Task: estimate the DFT (r2SCAN) result for copper (Cu) in #225 (under isotropic tensile stress).
Answer: 3B (3 × bulk modulus) 489 GPa

Task: estimate the DFT (r2SCAN) result for C in Fd-3m (in hydrostatic tension).
Answer: 3B (3 × bulk modulus) 1359 GPa

Q: What does DFT (r2SCAN) give for iridium (Ir) in #225 (under isotropic tensile stress)?
A: The 3B (3 × bulk modulus) is 1137 GPa.

Task: estimate the DFT (r2SCAN) result for Ru in P63/mmc (in hydrostatic tension).
Answer: 3B (3 × bulk modulus) 1014 GPa

Q: What does DFT (r2SCAN) give for carborundum (SiC) in #186 (4H, under hydrostatic tensile stress)?
A: The 3B (3 × bulk modulus) is 683 GPa.